Computed values

According to ωB97X-D3(BJ), gaseous Ru(PhEt)(C4H6)⁻ (doublet, anion of: (butadiene)(ethylbenzene)ruthenium) (remark: the ion is at best metastable) has a Hirshfeld charge on Ru of 0.34 e, a Hirshfeld charge on the ethylbenzene ligand of -0.68 e, a Hirshfeld charge on the butadiene ligand of -0.66 e, an unpaired spin population on ruthenium from Hirshfeld analysis of 0.16, a Hirshfeld spin population on the ethylbenzene ligand of 0.78 and a Hirshfeld spin population on the butadiene ligand of 0.07.

At the ωB97X-D3(BJ) level, gaseous Ru(dmpd) (name: (2,4-dimethylpentadienyl)ruthenium) shows a Hirshfeld charge on Ru of 0.29 e, a Hirshfeld charge on the 2,4-dimethylpentadienyl ligand of -0.29 e, an unpaired spin population on ruthenium from Hirshfeld analysis of 0.87 and a Hirshfeld spin population on the 2,4-dimethylpentadienyl ligand of 0.13.

At the ωB97X-D3(BJ) level, gaseous RuH2(PF3)2⁻ (doublet, anion of: dihydridobis(trifluorophosphine)ruthenium) shows a Hirshfeld charge on Ru of -0.06 e, a Hirshfeld atomic charge of each H of -0.19 e, a Hirshfeld charge on each trifluorophosphine ligand of -0.28 e, an unpaired spin population on ruthenium from Hirshfeld analysis of 0.98, a Hirshfeld spin on each H of 0.00 and a Hirshfeld spin population on each trifluorophosphine ligand of 0.01.

According to ωB97X-D3(BJ), gaseous Ru(allyl)2(CO)2⁻ (doublet, rearranged, anion of: bis(allyl)dicarbonylruthenium) has a Hirshfeld charge on Ru of 0.28 e and an unpaired spin population on ruthenium from Hirshfeld analysis of 0.50.